Simulation summary

r²SCAN with HSE06's shift predicts that amorphous In0.78Ga0.13Hf0.09O1.54 (remark: a learned potential made the glass) has a refractive index (633 nm) of 2.095.
r²SCAN with HSE06's shift predicts that amorphous Si-C (45 at.% C, balance Si, 2.476 g/cc) (remark: a learned potential made the glass; this method failed a lab check: refractive index) has a refractive index (633 nm) of 3.161.
r²SCAN with HSE06's shift predicts that amorphous indium gallium oxide (Ga/(In+Ga) = 0.28) (remark: a learned potential made the glass) has a refractive index (633 nm) of 2.076.
r²SCAN with HSE06's shift predicts that amorphous Ga87Mg13 oxide (remark: a learned potential made the glass) has a refractive index (633 nm) of 1.870.
r²SCAN with HSE06's shift predicts that amorphous silicon-carbon-hydrogen (57 at.% Si, 8 at.% C and 35 at.% H, 2.213 g/cc) (remark: a learned potential made the glass; this method failed a lab check: refractive index) has a refractive index (633 nm) of 3.520.
r²SCAN with HSE06's shift predicts that amorphous SnZnOx (Sn:Zn = 59:41) (remark: a learned potential made the glass) has a refractive index (633 nm) of 2.078.
r²SCAN with HSE06's shift predicts that amorphous ZnInOx (Zn:In = 60:40) (remark: a learned potential made the glass) has a refractive index (633 nm) of 2.146.
r²SCAN with HSE06's shift gives non-crystalline Sn-In-Zn-Ga-O (cation ratio Sn:In:Zn:Ga = 43:28:17:12) (remark: a learned potential made the glass) a refractive index (633 nm) of 2.081.
r²SCAN with HSE06's shift predicts that amorphous SnInGaOx (Sn:In:Ga = 70:24:6) (remark: a learned potential made the glass) has a refractive index (633 nm) of 2.087.
r²SCAN with HSE06's shift predicts that amorphous Zn77Sn13Al10 oxide (remark: a learned potential made the glass) has a refractive index (633 nm) of 2.013.
r²SCAN with HSE06's shift predicts that amorphous Sn0.71Ge0.15Ga0.14O1.93 (remark: a learned potential made the glass) has a refractive index (633 nm) of 2.021.
r²SCAN with HSE06's shift predicts that amorphous SnInGaOx (Sn:In:Ga = 69:19:12) (remark: a learned potential made the glass) has a refractive index (633 nm) of 2.085.